Relaxed structures from a DFT study of Ru on Ga's site in Ga3AlAs4 (P-43m)

They can include metastable forms and reference structures, such as a clean host or a free molecule. Learned potentials proposed many of the starting structures, and made any amorphous part.

A periodic cell (Al12As48Ga35Ru, atomic moments summing to 0.7 μB), relaxed in r2SCAN:
96
Lattice="5.6712 11.3425 5.6712 5.6712 5.6712 -11.3425 -5.6712 11.3425 -5.6712" pbc="T T T"
As 1.376 18.473 -15.498
Ga 0.003 14.188 -14.174
Ga 2.842 17.012 -14.165
As 1.424 15.595 -12.751
As 4.237 24.091 -12.761
Ga 2.827 8.527 -11.355
Al 5.656 5.7 -11.315
Al -0.012 11.356 -11.345
Ga 2.84 14.181 -11.34
Al 0.024 17.008 -11.329
Ga 2.838 19.839 -11.345
As 4.243 9.966 -9.944
As 1.394 12.781 -9.929
As 7.081 12.758 -9.928
As -1.421 15.605 -9.926
As 4.259 15.597 -9.921
As 1.429 18.426 -9.912
As 4.251 21.272 -9.929
Ru 5.612 8.545 -8.551
Ga 2.861 5.696 -8.514
Ga -0.004 8.514 -8.51
Ga 8.481 11.321 -8.513
Ga -2.842 11.352 -8.501
Ga 2.811 11.365 -8.518
Ga -0.018 14.191 -8.495
Ga 5.672 14.177 -8.504
Ga 2.842 17.01 -8.494
Ga 8.508 17.016 -8.503
Ga 0.003 19.848 -8.506
Ga 5.667 19.851 -8.509
Ga 2.832 22.689 -8.508
As 4.348 7.116 -7.114
As 7.04 9.831 -7.135
As 1.416 9.932 -7.092
As -1.436 12.766 -7.068
As 4.249 12.757 -7.094
As 1.415 15.597 -7.079
As 7.086 15.6 -7.084
As 4.257 18.434 -7.079
As 9.923 18.443 -7.086
As 1.414 21.273 -7.085
As 7.075 21.284 -7.097
As 4.246 24.111 -7.093
Ga 2.832 2.845 -5.673
Al 0.004 5.681 -5.678
Ga -2.837 8.519 -5.67
Ga 2.861 8.519 -5.693
Al 0.002 11.349 -5.673
Al 5.659 11.319 -5.696
Ga 2.836 14.176 -5.669
Ga 8.501 14.176 -5.673
Al 0.002 17.02 -5.664
Al 5.677 17.02 -5.665
Ga 2.832 19.855 -5.668
Ga -2.858 14.192 -5.641
As 1.435 7.093 -4.272
As -1.413 9.935 -4.262
As 7.081 12.744 -4.272
As 1.418 12.758 -4.251
As 4.255 15.602 -4.257
As 9.923 15.594 -4.257
As 7.093 18.444 -4.254
As 4.249 21.279 -4.253
As 4.257 9.928 -4.248
As -1.409 15.601 -4.248
As 1.414 18.44 -4.243
Ga 0.014 8.521 -2.853
Ga 0.001 2.845 -2.834
Ga -2.837 5.684 -2.843
Ga 2.836 5.676 -2.834
Ga 2.839 11.347 -2.83
Ga 0.004 14.179 -2.828
Ga 5.675 14.181 -2.847
Ga 2.837 17.019 -2.833
Ga -0.008 19.858 -2.822
As 1.412 4.265 -1.412
As -1.415 7.11 -1.44
As 4.257 7.087 -1.413
As 1.424 9.924 -1.412
As -1.404 12.751 -1.408
As 4.26 12.767 -1.415
As 1.418 15.603 -1.412
As 7.097 15.613 -1.425
As 4.252 18.439 -1.416
As 1.407 21.292 -1.396
Al -0.01 5.696 -0.021
Ga 2.84 8.503 0.006
Al 0.01 11.339 0.005
Al 5.672 11.348 0.002
Ga 2.84 14.186 0.003
Al -0.003 17.019 -0.001
As 4.256 9.931 1.42
As 1.421 12.762 1.419
As 7.085 12.767 1.417
As 4.26 15.608 1.415
As 1.411 18.44 1.411

A periodic cell (Al6As24Ga17Ru, charge +1), relaxed in HSE06:
48
Lattice="-5.6712 -5.6712 5.6712 -5.6712 5.6712 5.6712 -5.6712 0 -11.3425" pbc="T T T"
As -7.056 1.461 -7.128
Ga -8.507 -2.796 -5.675
Al -11.309 0.001 -5.664
Al -5.627 0.017 -5.684
Ga -8.503 2.875 -5.667
As -7.072 -1.396 -4.275
As -9.909 1.429 -4.264
As -9.969 -4.194 -4.201
As -12.708 -1.467 -4.204
Ga -8.498 0.003 -2.871
Ru -11.349 -2.835 -2.824
Ga -14.176 -0.001 -2.801
Ga -2.832 -0.012 -2.837
Ga -11.34 2.84 -2.835
Ga -5.669 2.836 -2.826
As -9.971 -1.465 -1.468
As -15.611 -1.393 -1.393
As -4.251 -1.424 -1.416
As -12.771 1.433 -1.405
As -7.096 1.404 -1.423
As -9.917 4.243 -1.412
Ga -8.5 -2.869 -0.008
Al -11.373 -0.002 -0.009
Al -5.677 -0.01 -0.009
Al -0.041 0.021 0.017
Ga -8.5 2.82 0.004
As -9.917 -4.248 1.428
As -12.764 -1.398 1.433
As -7.1 -1.422 1.402
As -9.925 1.392 1.403
As -4.272 1.415 1.415
As -7.082 4.246 1.416
Ga -5.666 -2.838 2.821
Ga -8.504 -0.012 2.834
Ga -2.829 0.006 2.801
Ga -11.33 2.835 2.819
Ga -14.185 0.012 2.87
Ga -5.675 2.836 2.85
As -7.089 -4.247 4.242
As -4.25 -1.401 4.244
As -9.91 -1.421 4.265
As -12.734 1.415 4.253
As -7.082 1.394 4.265
Ga -8.507 -2.867 5.674
Al -11.332 -0.009 5.679
Ga -8.508 2.819 5.665
As -9.908 1.401 7.094
As -7.092 4.242 7.085

A periodic cell (Al6As24Ga17Ru, net moment 1 μB), relaxed in HSE06:
48
Lattice="-5.6712 -5.6712 5.6712 -5.6712 5.6712 5.6712 -5.6712 0 -11.3425" pbc="T T T"
As -7.085 -1.384 -9.923
Ga -8.506 0.037 -8.503
As -7.141 1.508 -7.058
Al -11.342 -5.621 -5.658
Ga -8.455 -2.81 -5.73
Al -5.671 0.052 -5.693
Al -11.332 -0.029 -5.643
Ga -8.557 2.861 -5.621
As -9.874 -4.165 -4.291
As -7.071 -1.395 -4.282
As -12.689 -1.497 -4.174
As -9.946 1.416 -4.237
Ga -8.522 -0.026 -2.855
Ru -11.34 -2.946 -2.837
Ga -14.16 -0.025 -2.83
Ga -2.835 -0.004 -2.841
Ga -11.343 2.853 -2.84
As -9.997 -1.492 -1.502
As -15.611 -1.394 -1.398
As -4.254 -1.42 -1.417
As -12.74 1.417 -1.443
As -7.109 1.409 -1.434
As -9.93 4.287 -1.429
Ga -8.52 -2.842 -0.032
Al -11.354 -0.027 -0.035
Al -5.681 0.006 -0.012
Ga -8.517 2.844 -0.017
As -9.916 -4.245 1.417
As -12.762 -1.401 1.425
As -7.103 -1.416 1.394
As -9.927 1.397 1.389
As -4.269 1.421 1.408
As -7.084 4.25 1.41
Ga -11.342 -2.835 2.836
Ga -5.674 -2.831 2.825
Ga -14.177 0.039 2.826
Ga -8.505 0.001 2.831
Ga -11.335 2.839 2.812
Ga -5.671 2.839 2.848
As -7.096 -4.245 4.245
As -4.252 -1.403 4.241
As -9.914 -1.417 4.264
As -12.737 1.423 4.252
As -7.079 1.398 4.272
Ga -8.492 -2.838 5.689
Al -11.331 0.006 5.675
Ga -8.495 2.841 5.677
As -9.906 1.412 7.097

A periodic cell (Al6As24Ga17Ru, charge -1, net moment 2 μB), relaxed in HSE06:
48
Lattice="-5.6712 -5.6712 5.6712 -5.6712 5.6712 5.6712 -5.6712 0 -11.3425" pbc="T T T"
As -7.076 -1.382 -9.909
Ga -8.483 0.056 -8.474
As -9.893 -1.407 -7.082
As -7.099 1.518 -7.07
As -9.939 4.265 -7.069
Ga -8.454 -2.855 -5.707
Al -5.687 0.051 -5.693
Al -11.323 -5.62 -5.649
Al -11.358 -0.055 -5.644
Ga -8.557 2.815 -5.636
As -9.914 -4.151 -4.271
As -7.069 -1.407 -4.274
As -9.949 1.376 -4.225
Ga -5.694 2.839 -2.862
Ru -11.341 -2.838 -2.833
Ga -5.668 -2.832 -2.841
Ga -8.528 -0.063 -2.811
Ga -2.834 -0.008 -2.836
Ga -11.341 2.83 -2.835
As -9.914 -1.521 -1.395
As -4.25 -1.421 -1.403
As -12.731 1.377 -1.445
As -7.1 1.41 -1.434
As -9.933 4.289 -1.433
Ga -8.467 -2.83 0.037
Al -11.322 -0.052 -0.024
Al -5.678 0.008 0.002
Ga -8.521 2.844 -0.024
As -9.915 -4.255 1.422
As -12.789 -1.407 1.411
As -7.059 -1.411 1.449
As -9.931 1.411 1.401
As -4.26 1.419 1.409
As -7.087 4.248 1.406
Ga -8.505 0.013 2.836
Ga -14.197 0.058 2.803
Ga -5.668 2.838 2.842
Ga -5.645 -2.833 2.86
As -7.094 -4.255 4.249
As -9.952 -1.41 4.223
As -12.748 1.42 4.262
As -7.075 1.409 4.272
Ga -8.542 -2.83 5.632
Al -11.334 0.007 5.67
Ga -8.487 2.844 5.694
As -7.097 -1.525 7.07
As -9.909 1.411 7.103
Ga -8.48 -0.062 8.48

A periodic cell (Al6As24Ga17Ru, charge -2, net moment 3 μB), relaxed in HSE06:
48
Lattice="-5.6712 -5.6712 5.6712 -5.6712 5.6712 5.6712 -5.6712 0 -11.3425" pbc="T T T"
As -7.08 -1.403 -9.921
Ga -8.494 -0.005 -8.445
As -9.935 -1.434 -7.058
As -7.067 1.418 -7.1
Al -5.717 -0.003 -5.676
Ga -8.492 2.779 -5.695
Ga -8.517 -2.891 -5.648
As -9.942 -4.25 -4.24
As -12.74 -1.43 -4.242
As -7.097 -1.433 -4.238
As -9.929 1.41 -4.246
Ru -11.342 -2.84 -2.835
Ga -5.688 -2.833 -2.812
Ga -8.524 -0.017 -2.799
Ga -2.835 0.009 -2.836
Ga -11.34 2.824 -2.835
As -7.112 -4.263 -1.415
As -9.941 -1.431 -1.43
As -4.256 -1.405 -1.401
As -12.75 1.409 -1.424
As -7.07 1.436 -1.427
As -9.929 4.269 -1.42
Ga -8.521 -2.788 -0.018
Al -16.965 -0.001 0.007
Al -11.31 -0.013 -0.023
Al -5.672 0.021 0.015
Ga -8.514 2.842 -0.012
As -9.915 -4.265 1.394
As -12.746 -1.435 1.388
As -7.08 -1.409 1.437
As -9.94 1.436 1.426
As -4.224 1.408 1.415
As -7.083 4.265 1.402
Ga -11.328 -2.831 2.805
Ga -14.186 -0.004 2.774
Ga -8.504 0.026 2.836
Ga -5.649 2.839 2.811
Ga -5.681 -2.832 2.866
As -9.93 -1.407 4.235
As -7.068 1.438 4.245
As -4.241 4.239 4.24
As -7.094 -4.266 4.276
Ga -8.488 -2.788 5.686
Al -11.339 0.02 5.658
Al -5.699 -0.013 5.695
Ga -8.496 2.842 5.682
As -9.939 1.436 7.098
Ga -8.485 -0.017 8.469

A periodic cell (Al6As24Ga17Ru, charge +3, net moment 2 μB), relaxed in HSE06:
48
Lattice="-5.6712 -5.6712 5.6712 -5.6712 5.6712 5.6712 -5.6712 0 -11.3425" pbc="T T T"
As -7.025 1.488 -7.152
Ga -8.474 -2.762 -5.704
Al -11.297 0.008 -5.674
Al -5.595 -0.004 -5.663
Ga -8.53 2.907 -5.644
As -7.064 -1.398 -4.27
As -9.907 1.417 -4.264
As -12.752 4.235 -4.256
As -9.997 -4.168 -4.175
As -12.714 -1.464 -4.184
Ga -8.469 0.019 -2.886
Ru -11.346 -2.823 -2.825
Ga -14.212 0.018 -2.785
Ga -2.83 -0.028 -2.837
Ga -11.337 2.831 -2.839
Ga -5.673 2.83 -2.809
As -9.969 -1.459 -1.478
As -4.247 -1.424 -1.415
As -12.772 1.424 -1.408
As -7.09 1.402 -1.407
As -9.924 4.234 -1.417
Ga -8.473 -2.883 0.015
Al -11.387 0.008 0.005
Al -5.667 -0.016 -0.007
Al -0.071 0.006 -0.009
Ga -8.498 2.814 0.009
As -9.92 -4.23 1.433
As -12.757 -1.399 1.438
As -7.092 -1.412 1.402
As -9.909 1.382 1.4
As -4.273 1.43 1.43
As -7.087 4.245 1.414
Ga -5.663 -2.84 2.805
Ga -8.505 -0.025 2.836
Ga -2.851 -0.028 2.766
Ga -11.303 2.828 2.812
Ga -14.158 -0.016 2.907
Ga -5.701 2.826 2.855
As -7.09 -4.226 4.233
As -4.259 -1.403 4.242
As -12.727 1.435 4.242
As -9.919 -1.412 4.266
As -7.097 1.385 4.27
As -4.28 4.276 4.274
Ga -8.538 -2.883 5.648
Al -11.346 -0.015 5.676
Ga -8.513 2.814 5.661
As -9.918 1.401 7.078

A periodic cell (Al6As24Ga17Ru, charge -3, net moment 2 μB), relaxed in HSE06:
48
Lattice="-5.6712 -5.6712 5.6712 -5.6712 5.6712 5.6712 -5.6712 0 -11.3425" pbc="T T T"
As -7.075 -1.374 -9.909
Ga -8.506 0.018 -8.429
As -9.938 -1.435 -7.053
As -7.124 1.442 -7.047
Ga -8.475 -2.888 -5.68
Al -5.726 0.024 -5.674
Ga -8.534 2.785 -5.664
Al -11.38 -0.041 -5.615
As -9.893 -4.214 -4.284
As -12.646 -1.515 -4.17
As -7.098 -1.421 -4.241
As -9.945 1.394 -4.22
Ru -11.349 -3.028 -2.829
Ga -5.695 -2.832 -2.822
Ga -8.555 -0.055 -2.766
Ga -2.836 0.011 -2.835
Ga -11.34 2.821 -2.836
As -10.026 -1.518 -1.509
As -12.731 1.393 -1.452
As -7.111 -4.255 -1.411
As -4.264 -1.401 -1.399
As -7.082 1.448 -1.431
As -9.935 4.298 -1.432
Al -11.293 -0.043 -0.06
Ga -8.548 -2.759 -0.047
Al -16.955 0.03 0.01
Al -5.681 0.038 0.015
Ga -8.522 2.864 -0.02
As -9.908 -4.253 1.396
As -12.742 -1.432 1.38
As -7.089 -1.401 1.43
As -9.944 1.436 1.411
As -4.227 1.419 1.412
As -7.077 4.271 1.401
Ga -11.327 -2.822 2.807
Ga -14.179 0.021 2.754
Ga -8.504 0.046 2.836
Ga -5.645 2.843 2.822
Ga -5.682 -2.827 2.864
As -9.92 -1.399 4.244
As -7.103 -4.255 4.274
As -7.063 1.438 4.26
Ga -8.459 -2.757 5.716
Al -11.331 0.036 5.658
Ga -8.488 2.864 5.689
As -9.925 1.444 7.1
Ga -8.448 -0.055 8.434
As -9.913 -1.418 9.913

A periodic cell (Al6As24Ga17Ru, charge +2, net moment 1 μB), relaxed in HSE06:
48
Lattice="-5.6712 -5.6712 5.6712 -5.6712 5.6712 5.6712 -5.6712 0 -11.3425" pbc="T T T"
As -7.029 1.455 -7.141
Ga -8.487 -2.784 -5.684
Al -11.305 0.005 -5.677
Al -5.607 0.012 -5.677
Ga -8.52 2.889 -5.66
As -7.06 -1.402 -4.276
As -9.91 1.416 -4.265
As -10.001 -4.198 -4.184
As -12.701 -1.46 -4.199
Ga -8.475 0.009 -2.886
Ru -11.351 -2.824 -2.823
Ga -14.201 0.007 -2.786
Ga -2.833 -0.014 -2.838
Ga -11.338 2.841 -2.838
Ga -5.671 2.833 -2.819
As -9.977 -1.459 -1.472
As -4.249 -1.419 -1.415
As -12.767 1.422 -1.405
As -7.096 1.403 -1.418
As -9.917 4.24 -1.417
Ga -8.481 -2.884 0.007
Al -11.375 0.004 0.005
Al -5.673 -0.01 -0.009
Al -0.062 0.019 0.009
Ga -8.494 2.82 0.008
As -9.918 -4.24 1.432
As -12.759 -1.402 1.432
As -7.096 -1.416 1.401
As -9.916 1.392 1.402
As -4.282 1.423 1.421
As -7.084 4.25 1.415
Ga -5.666 -2.839 2.815
Ga -8.503 -0.014 2.834
Ga -2.849 -0.008 2.779
Ga -11.313 2.836 2.819
Ga -14.163 0 2.891
Ga -5.69 2.837 2.851
As -7.091 -4.239 4.236
As -4.254 -1.409 4.246
As -12.723 1.424 4.246
As -9.916 -1.413 4.266
As -7.088 1.394 4.267
As -4.281 4.275 4.281
Ga -8.528 -2.881 5.657
Al -11.338 -0.01 5.68
Ga -8.515 2.819 5.661
As -9.912 1.401 7.088
As -7.092 4.24 7.087

A periodic cell (Al6As24Ga17Ru, charge -1), relaxed in HSE06:
48
Lattice="-5.6712 -5.6712 5.6712 -5.6712 5.6712 5.6712 -5.6712 0 -11.3425" pbc="T T T"
As -7.079 -1.356 -9.914
Ga -8.494 0.071 -8.461
As -7.204 1.561 -6.976
Ga -8.394 -2.817 -5.786
Al -11.307 -5.598 -5.652
Al -5.706 0.075 -5.689
Al -11.349 -0.066 -5.611
Ga -8.618 2.854 -5.556
As -9.804 -4.115 -4.365
As -7.072 -1.394 -4.277
As -9.976 1.39 -4.192
As -12.609 -1.571 -4.119
Ga -14.118 -0.079 -2.86
Ru -11.339 -3.144 -2.838
Ga -8.563 -0.081 -2.812
Ga -2.833 0.003 -2.836
Ga -11.34 2.865 -2.834
As -10.073 -1.571 -1.551
As -12.704 1.39 -1.477
As -7.079 -4.248 -1.408
As -15.611 -1.394 -1.395
As -4.258 -1.414 -1.41
As -7.118 1.406 -1.444
As -9.931 4.316 -1.425
Ga -8.553 -2.812 -0.053
Al -11.331 -0.065 -0.057
Al -5.688 0.017 -0.003
Ga -8.519 2.853 -0.023
As -9.915 -4.244 1.416
As -12.765 -1.401 1.431
As -7.108 -1.419 1.395
As -9.937 1.399 1.384
As -4.258 1.422 1.41
As -7.081 4.256 1.412
Ga -11.34 -2.83 2.838
Ga -5.667 -2.83 2.832
Ga -8.504 0.014 2.834
Ga -14.184 0.069 2.794
Ga -11.346 2.838 2.818
Ga -5.664 2.836 2.853
As -4.244 -1.4 4.243
As -7.094 -4.243 4.255
As -9.901 -1.416 4.275
As -7.072 1.397 4.288
Ga -8.457 -2.811 5.722
Al -11.323 0.016 5.676
Ga -8.489 2.854 5.691
As -9.891 1.407 7.112

A periodic cell (Al6As24Ga17Ru, charge -2, net moment 1 μB), relaxed in HSE06:
48
Lattice="-5.6712 -5.6712 5.6712 -5.6712 5.6712 5.6712 -5.6712 0 -11.3425" pbc="T T T"
As -7.075 -1.349 -9.912
Ga -8.492 0.084 -8.454
As -9.9 -1.4 -7.086
As -7.167 1.548 -7.008
Ga -8.407 -2.85 -5.761
Al -11.301 -5.594 -5.66
Al -5.713 0.078 -5.691
Al -11.375 -0.08 -5.614
Ga -8.606 2.82 -5.593
As -9.843 -4.127 -4.346
As -7.072 -1.401 -4.275
As -12.672 -1.591 -4.189
As -9.975 1.371 -4.199
Ru -11.339 -3.074 -2.843
Ga -5.677 -2.827 -2.846
Ga -8.566 -0.098 -2.787
Ga -2.835 0.01 -2.84
Ga -11.342 2.849 -2.84
As -10.015 -1.587 -1.488
As -12.706 1.371 -1.48
As -7.09 -4.237 -1.406
As -4.257 -1.404 -1.406
As -7.115 1.419 -1.448
As -9.939 4.325 -1.439
Al -11.305 -0.076 -0.062
Ga -8.514 -2.778 -0.009
Al -5.689 0.03 0
Ga -8.527 2.866 -0.036
As -9.91 -4.24 1.411
As -12.783 -1.403 1.405
As -7.074 -1.397 1.437
As -9.941 1.42 1.382
As -4.254 1.433 1.398
As -7.084 4.265 1.398
Ga -11.36 -2.823 2.808
Ga -8.508 0.038 2.832
Ga -14.189 0.083 2.773
Ga -5.665 2.842 2.838
Ga -5.651 -2.822 2.852
As -7.101 -4.24 4.25
As -9.939 -1.4 4.229
As -7.068 1.415 4.283
Ga -8.499 -2.782 5.67
Al -11.327 0.03 5.662
Ga -8.486 2.865 5.695
As -9.898 1.419 7.107
Ga -8.446 -0.095 8.448
As -9.941 -1.401 9.937

A periodic cell (Al6As24Ga17Ru, charge +1), relaxed in DD-RSH-CAM:
48
Lattice="-5.6712 -5.6712 5.6712 -5.6712 5.6712 5.6712 -5.6712 0 -11.3425" pbc="T T T"
As -7.044 1.466 -7.134
Ga -8.512 -2.798 -5.671
Al -11.308 -0.002 -5.66
Al -5.628 0.021 -5.687
Ga -8.499 2.873 -5.671
As -7.069 -1.392 -4.281
As -9.91 1.428 -4.268
As -9.982 -4.189 -4.195
As -12.697 -1.471 -4.2
Ga -8.503 -0.002 -2.871
Ru -11.35 -2.833 -2.823
Ga -14.172 -0.006 -2.801
Ga -2.832 -0.011 -2.837
Ga -11.34 2.839 -2.835
Ga -5.67 2.837 -2.824
As -9.981 -1.469 -1.472
As -15.614 -1.389 -1.387
As -4.254 -1.422 -1.415
As -12.77 1.431 -1.401
As -7.096 1.398 -1.422
As -9.92 4.246 -1.411
Ga -8.504 -2.868 -0.013
Al -11.374 -0.005 -0.012
Al -5.677 -0.01 -0.009
Al -0.04 0.024 0.021
Ga -8.5 2.82 0.003
As -9.921 -4.249 1.425
As -12.762 -1.394 1.431
As -7.099 -1.421 1.397
As -9.927 1.387 1.397
As -4.276 1.412 1.413
As -7.079 4.248 1.414
Ga -5.665 -2.837 2.819
Ga -8.504 -0.013 2.834
Ga -2.826 0.009 2.803
Ga -11.33 2.836 2.816
Ga -14.189 0.016 2.868
Ga -5.674 2.837 2.854
As -7.085 -4.248 4.245
As -4.251 -1.398 4.245
As -9.911 -1.419 4.271
As -12.731 1.413 4.255
As -7.079 1.389 4.27
Ga -8.503 -2.866 5.679
Al -11.332 -0.009 5.68
Ga -8.508 2.819 5.666
As -9.908 1.395 7.093
As -7.089 4.245 7.083

A periodic cell (Al6As24Ga17Ru, net moment 1 μB), relaxed in DD-RSH-CAM:
48
Lattice="-5.6712 -5.6712 5.6712 -5.6712 5.6712 5.6712 -5.6712 0 -11.3425" pbc="T T T"
As -7.081 -1.379 -9.926
Ga -8.501 0.042 -8.5
As -7.137 1.515 -7.053
Al -11.339 -5.617 -5.657
Ga -8.453 -2.809 -5.734
Al -5.674 0.056 -5.695
Al -11.332 -0.032 -5.641
Ga -8.56 2.863 -5.617
As -9.877 -4.159 -4.297
As -7.067 -1.393 -4.286
As -12.68 -1.5 -4.172
As -9.95 1.412 -4.238
Ga -8.527 -0.031 -2.855
Ru -11.34 -2.948 -2.837
Ga -14.157 -0.03 -2.83
Ga -2.834 -0.004 -2.841
Ga -5.671 2.836 -2.834
Ga -11.343 2.855 -2.84
As -10.007 -1.494 -1.502
As -15.615 -1.392 -1.395
As -4.256 -1.419 -1.415
As -12.736 1.413 -1.442
As -7.109 1.403 -1.433
As -9.934 4.293 -1.426
Ga -8.524 -2.842 -0.035
Al -11.354 -0.029 -0.036
Al -5.681 0.006 -0.013
Ga -8.517 2.845 -0.019
As -9.919 -4.248 1.414
As -12.76 -1.398 1.426
As -7.102 -1.414 1.389
As -9.93 1.393 1.384
As -4.271 1.418 1.406
As -7.081 4.251 1.408
Ga -5.673 -2.832 2.823
Ga -14.182 0.044 2.822
Ga -8.505 0 2.832
Ga -11.335 2.838 2.811
Ga -5.671 2.837 2.849
As -7.092 -4.247 4.248
As -4.254 -1.4 4.241
As -9.915 -1.415 4.268
As -12.736 1.42 4.254
As -7.077 1.393 4.277
Ga -8.488 -2.838 5.692
Al -11.332 0.006 5.676
Ga -8.495 2.842 5.679
As -9.906 1.407 7.096

A periodic cell (Al6As24Ga17Ru, charge -1, net moment 2 μB), relaxed in DD-RSH-CAM:
48
Lattice="-5.6712 -5.6712 5.6712 -5.6712 5.6712 5.6712 -5.6712 0 -11.3425" pbc="T T T"
As -7.072 -1.377 -9.912
Ga -8.48 0.059 -8.472
As -9.894 -1.401 -7.08
As -7.1 1.522 -7.062
As -9.942 4.269 -7.067
Ga -8.449 -2.855 -5.713
Al -5.691 0.054 -5.694
Al -11.319 -5.617 -5.648
Al -11.363 -0.056 -5.644
Ga -8.562 2.816 -5.631
As -9.912 -4.148 -4.279
As -7.067 -1.403 -4.276
As -4.247 1.412 -4.252
As -9.955 1.37 -4.226
Ga -5.696 2.838 -2.864
Ru -11.341 -2.837 -2.833
Ga -5.669 -2.832 -2.841
Ga -8.531 -0.067 -2.809
Ga -2.834 -0.01 -2.836
Ga -11.341 2.832 -2.835
As -9.913 -1.523 -1.387
As -4.253 -1.42 -1.4
As -12.725 1.371 -1.444
As -7.099 1.406 -1.432
As -9.937 4.294 -1.43
Ga -8.463 -2.831 0.042
Al -11.318 -0.054 -0.023
Al -5.678 0.008 0.001
Ga -8.522 2.844 -0.026
As -12.787 -1.402 1.409
As -7.053 -1.408 1.449
As -9.934 1.41 1.398
As -4.262 1.416 1.406
As -7.085 4.249 1.403
Ga -8.505 0.013 2.836
Ga -14.2 0.06 2.801
Ga -5.667 2.838 2.842
Ga -5.642 -2.833 2.862
As -9.958 -1.407 4.223
As -7.091 -4.259 4.251
As -12.746 1.416 4.265
As -7.073 1.407 4.274
Ga -8.546 -2.831 5.626
Al -11.334 0.008 5.671
Ga -8.486 2.843 5.695
As -7.099 -1.527 7.062
As -9.911 1.407 7.102
Ga -8.478 -0.065 8.478

A periodic cell (Al6As24Ga17Ru, charge +3, net moment 2 μB), relaxed in DD-RSH-CAM:
48
Lattice="-5.6712 -5.6712 5.6712 -5.6712 5.6712 5.6712 -5.6712 0 -11.3425" pbc="T T T"
As -7.018 1.487 -7.149
Ga -8.478 -2.764 -5.696
Al -11.292 0.008 -5.67
Al -5.591 -0.001 -5.668
Ga -8.527 2.906 -5.652
As -7.06 -1.39 -4.276
As -9.903 1.419 -4.267
As -12.751 4.237 -4.257
As -10.005 -4.167 -4.179
As -12.704 -1.465 -4.187
Ga -8.474 0.015 -2.885
Ru -11.347 -2.823 -2.824
Ga -14.205 0.013 -2.786
Ga -2.83 -0.027 -2.837
Ga -11.337 2.827 -2.839
Ga -5.675 2.83 -2.806
As -9.977 -1.459 -1.476
As -4.25 -1.421 -1.413
As -12.775 1.425 -1.404
As -7.091 1.397 -1.403
As -9.925 4.235 -1.416
Ga -8.477 -2.884 0.009
Al -11.392 0.007 0.002
Al -5.668 -0.016 -0.007
Al -0.074 0.009 -0.003
Ga -8.501 2.813 0.008
As -9.924 -4.23 1.431
As -12.757 -1.395 1.436
As -7.093 -1.411 1.396
As -9.914 1.374 1.394
As -4.278 1.426 1.429
As -7.083 4.246 1.412
Ga -5.66 -2.84 2.802
Ga -8.505 -0.025 2.836
Ga -2.847 -0.023 2.768
Ga -11.304 2.829 2.808
Ga -14.165 -0.011 2.903
Ga -5.7 2.826 2.86
As -7.086 -4.227 4.235
As -4.259 -1.399 4.244
As -12.723 1.432 4.242
As -9.918 -1.409 4.273
As -7.092 1.377 4.275
Ga -8.533 -2.884 5.655
Al -11.345 -0.015 5.676
Ga -8.51 2.813 5.661
As -9.916 1.395 7.075
As -9.955 -1.387 9.951

A periodic cell (Al6As24Ga17Ru, charge -3, net moment 2 μB), relaxed in DD-RSH-CAM:
48
Lattice="-5.6712 -5.6712 5.6712 -5.6712 5.6712 5.6712 -5.6712 0 -11.3425" pbc="T T T"
As -7.073 -1.372 -9.913
Ga -8.507 0.012 -8.431
As -9.942 -1.431 -7.049
As -7.116 1.425 -7.046
Ga -8.484 -2.889 -5.675
Al -5.725 0.017 -5.667
Ga -8.526 2.787 -5.67
Al -11.383 -0.036 -5.618
As -9.905 -4.224 -4.281
As -12.647 -1.507 -4.18
As -7.102 -1.421 -4.239
As -9.943 1.393 -4.228
Ru -11.354 -3.021 -2.824
Ga -5.695 -2.831 -2.82
Ga -8.555 -0.051 -2.765
Ga -2.836 0.009 -2.835
Ga -11.339 2.822 -2.836
As -10.023 -1.509 -1.501
As -7.109 -4.259 -1.408
As -4.267 -1.4 -1.395
As -12.731 1.392 -1.446
As -7.078 1.447 -1.429
As -9.937 4.299 -1.428
Al -11.289 -0.039 -0.058
Ga -8.545 -2.757 -0.046
Al -16.954 0.024 0.005
Al -5.681 0.038 0.014
Ga -8.523 2.862 -0.019
As -9.909 -4.256 1.393
As -12.737 -1.427 1.377
As -7.085 -1.398 1.428
As -9.947 1.436 1.412
As -4.229 1.416 1.409
As -7.075 4.273 1.396
Ga -11.326 -2.823 2.807
Ga -14.179 0.017 2.755
Ga -8.503 0.048 2.836
Ga -5.646 2.844 2.819
Ga -5.682 -2.828 2.864
As -9.923 -1.395 4.245
As -7.102 -4.258 4.279
As -7.059 1.439 4.26
Ga -8.462 -2.755 5.714
Al -11.331 0.037 5.659
Ga -8.487 2.862 5.688
As -9.928 1.442 7.099
Ga -8.447 -0.053 8.432
As -9.911 -1.417 9.912

A periodic cell (Al6As24Ga17Ru, charge +2, net moment 1 μB), relaxed in DD-RSH-CAM:
48
Lattice="-5.6712 -5.6712 5.6712 -5.6712 5.6712 5.6712 -5.6712 0 -11.3425" pbc="T T T"
As -7.021 1.458 -7.144
As -9.956 4.281 -7.055
Ga -8.492 -2.784 -5.68
Al -11.301 0.004 -5.674
Al -5.604 0.016 -5.681
Ga -8.514 2.888 -5.664
As -7.056 -1.397 -4.283
As -9.909 1.417 -4.268
As -10.009 -4.194 -4.181
As -12.691 -1.463 -4.199
Ga -8.479 0.004 -2.887
Ru -11.352 -2.823 -2.822
Ga -14.197 0.002 -2.785
Ga -2.832 -0.012 -2.838
Ga -11.338 2.84 -2.838
Ga -5.672 2.834 -2.816
As -9.987 -1.462 -1.472
As -4.251 -1.417 -1.414
As -12.769 1.422 -1.402
As -7.096 1.396 -1.415
As -9.919 4.242 -1.415
Ga -8.484 -2.885 0.002
Al -11.379 0.003 0.002
Al -5.673 -0.011 -0.01
Al -0.064 0.022 0.013
Ga -8.495 2.82 0.006
As -9.922 -4.24 1.431
As -12.759 -1.398 1.432
As -7.095 -1.414 1.395
As -9.919 1.386 1.396
As -4.287 1.421 1.42
As -7.082 4.251 1.414
Ga -5.663 -2.839 2.812
Ga -8.503 -0.015 2.834
Ga -2.845 -0.004 2.779
Ga -11.312 2.837 2.815
Ga -14.168 0.004 2.891
Ga -5.691 2.838 2.855
As -7.086 -4.239 4.238
As -4.254 -1.405 4.247
As -12.719 1.422 4.247
As -9.916 -1.411 4.272
As -7.085 1.388 4.273
Ga -8.525 -2.883 5.662
Al -11.338 -0.01 5.681
Ga -8.514 2.819 5.662
As -9.911 1.394 7.086
As -7.09 4.241 7.085
